DFT results

Formula, System, Functional, Remark, ²³Na quadrupolar coupling constant CQ [MHz], Site spin magnetisation (Voronoi-cell integration) [electrons]
silicon, "Na–Zn defect pair (Na_i–Zn_Si), charge 0, spin 1/2, about Cs symmetry, nucleus: Na with 1 Zn at 2.50 Å and 9 Si at 2.54 to 2.83 Å, part of the defect, 2.77 Å from the atom with the most spin", r²SCAN on HSE06 geometries, probably depends on the cell's size, -1.34, 0.015